Calculated properties

formula; case; functional; remark; core-level Bi 4f7/2 binding-energy shift (relative to Bi bonded to 3 Cl in gaseous BiCl3) [eV]; final-state (screening) part of the Bi 4f7/2 shift (relative to Bi bonded to 3 Cl in gaseous BiCl3) [eV]
(101)-oriented α-cristobalite SiO2 with a single-silanol surface concentration of 4.9 × 10¹⁴ cm⁻²; "Bi atom (in C6H18BiClSbSi2; bonded to Cl and Sb, and to O of the surface) of the adsorbed product of the step O-BiCl2* + Sb(SiMe3)3 → O-BiCl(Sb(SiMe3)2)* + SiMe3Cl (earlier: BiCl3 binds at O-H and loses Cl as HCl), adsorption density 0.61 nm⁻²"; r2SCAN ΔSCF on r2SCAN+rVV10 geometries; "not checked against measurements; the product may have lower forms; less sure, as electrons probably drifted into a level that the hole pulls down"; -2.20; -1.29